First-principles data

compound & functional & remark & result \\
\hline
film of cubic CdS(111)A on rhombohedral InSe(0001) & r2SCAN+rVV10 & - & work of interfacial separation 0.369 J m⁻²; minimum distance across the interface d$_{min}$ 3.06 Å; interface dipole barrier 0.392 eV \\
film of β-Zr$_2$N$_2$S(0001) on rhombohedral RbTbS$_2$(0001) & r2SCAN+rVV10 & - & work of interfacial separation 0.271 J m⁻²; minimum distance across the interface d$_{min}$ 3.07 Å; interface dipole barrier 2.43 eV \\
film of tetragonal YPO$_4$(100) on zircon-type HfSiO$_4$(100) & r2SCAN+rVV10 & - & work of interfacial separation 2.21 J m⁻²; minimum distance across the interface d$_{min}$ 2.20 Å; interface dipole barrier -0.474 eV \\
film of body-centered cubic V(100) on cubic LaPd$_3$(100) & r2SCAN+rVV10 & - & work of interfacial separation 5.24 J m⁻²; minimum distance across the interface d$_{min}$ 2.62 Å; contact potential difference V$_{CPD}$ -1.00 eV \\
film of orthorhombic GdAlO$_3$(001) on orthorhombic YFeO$_3$(100), fit 2 & r2SCAN+rVV10 & - & work of interfacial separation 3.28 J m⁻²; minimum distance across the interface d$_{min}$ 1.89 Å; interface dipole barrier -0.0901 eV \\
film of rhombohedral Al$_2$O$_3$(01$\bar{1}$2) on monoclinic MnPS$_3$(001) & r2SCAN+rVV10 & - & work of interfacial separation 0.327 J m⁻²; minimum distance across the interface d$_{min}$ 2.97 Å; interface dipole barrier 0.225 eV \\
film of trigonal Sc$_2$C(0001) on B1 LiF(100) & r2SCAN+rVV10 & this method failed a lab check: work of separation & work of interfacial separation 0.141 J m⁻² \\
film of B2 TmTl(110) on orthorhombic CaTiO$_3$(100) & r2SCAN+rVV10 & this method failed a lab check: work of separation & work of interfacial separation 2.29 J m⁻² \\
film of orthorhombic PtSi(100) on tetragonal Pt$_2$Si(101) & r2SCAN+rVV10 & - & work of interfacial separation 2.44 J m⁻²; minimum distance across the interface d$_{min}$ 2.44 Å; contact potential difference V$_{CPD}$ 0.0940 eV \\
film of hexagonal BN(0001) on cubic ZnSe(110) & r2SCAN+rVV10 & - & work of interfacial separation 0.242 J m⁻²; minimum distance across the interface d$_{min}$ 3.41 Å; interface dipole barrier -0.173 eV \\
P63/mmc Ti(0001) on Fm-3m Li2S(111) & r2SCAN+rVV10 & this method failed a lab check: work of separation & work of interfacial separation 0.811 J m⁻² \\
Cmcm Y3Ge4(001) on Fm-3m KF(100) & r2SCAN+rVV10 & this method failed a lab check: work of separation & work of interfacial separation 0.533 J m⁻² \\
film of cubic SrF$_2$(110) on tetragonal AgGaS$_2$(101) & r2SCAN+rVV10 & - & work of interfacial separation 0.484 J m⁻²; minimum distance across the interface d$_{min}$ 1.89 Å; interface dipole barrier -1.33 eV \\
film of bcc Cr(100) on hexagonal Si$_3$N$_4$(10$\bar{1}$0) & r2SCAN+rVV10 & this method failed a lab check: work of separation & work of interfacial separation 2.88 J m⁻² \\
film of face-centered cubic Au(100) on hexagonal InN(10$\bar{1}$0), fit 2 & r2SCAN+rVV10 & this method failed a lab check: work of separation & work of interfacial separation 1.90 J m⁻² \\
film of monoclinic Pd$_5$B$_2$(100) on TiO$_2$(100) [P4$_2$/mnm] & r2SCAN+rVV10 & this method failed a lab check: work of separation & work of interfacial separation 0.968 J m⁻² \\
film of cubic NaBr(110) on rhombohedral GeSb$_2$Te$_4$(0001) & r2SCAN+rVV10 & - & work of interfacial separation 0.204 J m⁻²; minimum distance across the interface d$_{min}$ 3.43 Å; interface dipole barrier 0.0695 eV \\
P42/mnm MgF2(110) on Fm-3m CaF2(110), fit 3 & r2SCAN+rVV10 & - & work of interfacial separation 0.839 J m⁻²; minimum distance across the interface d$_{min}$ 1.93 Å; interface dipole barrier 1.91 eV \\
film of cubic NaCl(100) on cubic AgCl(100) & r2SCAN+rVV10 & - & work of interfacial separation 0.631 J m⁻²; minimum distance across the interface d$_{min}$ 2.77 Å; interface dipole barrier -0.618 eV \\
anatase-type TiO$_2$(101)–Cr(110) interface & r2SCAN+rVV10 & this method failed a lab check: a work of adhesion's change between two substrates & work of separation (WoS) 1.75 J m⁻²; adhesion energy W$_{ad}$ (capped at twice the metal's surface energy) 1.75 J m⁻²; wetting angle 116 ° \\
MgGa$_2$O$_4$(001)–Mo(110) interface & r2SCAN+rVV10 & this method failed a lab check: a work of adhesion's change between two substrates & work of separation (WoS) 1.36 J m⁻²; adhesion energy W$_{ad}$ (capped at twice the metal's surface energy) 1.36 J m⁻²; wetting angle 127 ° \\
film of orthorhombic Nb$_2$C(201) on cubic Ar(111) & r2SCAN+rVV10 & this method failed a lab check: work of separation & work of interfacial separation 0.176 J m⁻² \\
film of cubic GaP(100) on tetragonal SrWO$_4$(001) & r2SCAN+rVV10 & - & work of interfacial separation 0.880 J m⁻²; minimum distance across the interface d$_{min}$ 2.07 Å; interface dipole barrier 1.16 eV \\
P42/mnm MnF2(110) on Pmn21 AgCd2GaS4(100) & r2SCAN+rVV10 & - & work of interfacial separation 0.678 J m⁻²; minimum distance across the interface d$_{min}$ 2.30 Å; interface dipole barrier 0.273 eV \\
Fm-3m BaS(100) on F-43m InSb(100) & r2SCAN+rVV10 & - & work of interfacial separation 0.601 J m⁻²; minimum distance across the interface d$_{min}$ 2.61 Å; interface dipole barrier -1.50 eV \\
film of cubic AgCl(100) on cubic LaAlO$_3$(100) & r2SCAN+rVV10 & - & work of interfacial separation 1.05 J m⁻²; minimum distance across the interface d$_{min}$ 2.47 Å; interface dipole barrier 0.446 eV \\
film of rutile-type RuO$_2$(110) on orthorhombic CaAg(010) & r2SCAN+rVV10 & - & work of interfacial separation 3.20 J m⁻²; minimum distance across the interface d$_{min}$ 2.16 Å; contact potential difference V$_{CPD}$ 2.74 eV \\
film of cubic Ir(110) on cubic CoSi$_2$(110), fit 4 & r2SCAN+rVV10 & - & work of interfacial separation 4.96 J m⁻²; minimum distance across the interface d$_{min}$ 2.35 Å; contact potential difference V$_{CPD}$ 0.160 eV \\
film of hexagonal BN(0001) on rhombohedral Ca$_2$PI(0001) & r2SCAN+rVV10 & - & work of interfacial separation 0.161 J m⁻²; minimum distance across the interface d$_{min}$ 3.52 Å; interface dipole barrier -0.0912 eV \\
film of orthorhombic PtSi(100) on cubic ScAs(100) & r2SCAN+rVV10 & - & work of interfacial separation 1.40 J m⁻²; minimum distance across the interface d$_{min}$ 2.30 Å; contact potential difference V$_{CPD}$ 0.758 eV \\
Sr-terminated SrHfO$_3$(101)–Ag(111) interface & r2SCAN+rVV10 & this method failed a lab check: a work of adhesion's change between two substrates & work of separation (WoS) 0.720 J m⁻²; adhesion energy W$_{ad}$ (capped at twice the metal's surface energy) 0.720 J m⁻²; wetting angle 115 ° \\
Fm-3m CoSi2(111) on Cmc21 MoP2(010) & r2SCAN+rVV10 & - & work of interfacial separation 2.06 J m⁻²; minimum distance across the interface d$_{min}$ 2.15 Å; contact potential difference V$_{CPD}$ 0.302 eV \\